r²SCAN with HSE06 band edges gives a Mn-on-Al substitution (Mn_Al) in rhombohedral lanthanum aluminate (remark: this method missed its lab check on levels) a ZPL position for hole capture by a center of charge 0 of 3.12 eV, a relaxation energy for hole capture in charge state 0 of 1.17 eV, a mean phonon energy Eph for capture of a hole by the 0 charge state of 75 meV, a Huang–Rhys factor (lower bound) for hole capture in the 0 charge state of 15.6, a classical barrier for nonradiative hole capture in charge state 0 of 0.80 eV and a FWHM at 300 K of the luminescence from hole capture by a centre of charge 0 of 0.74 eV.